DFT results

formula & symmetry & case & theory & result & measured \\
\hline
CaRhO6Br & P312 & -1.2% biaxial strain in the (0001) plane & BLYP & calculated band gap 0.3 eV & - \\
hexagonal hafnium monosilicide & P6$_{3}$/mmc, hexagonal & - & GGA-PBEsol & heat of formation -0.1 eV/atom & HfSi (Pnma): formation enthalpy -142 kJ/mol, or -0.737 eV/atom (298 K) \\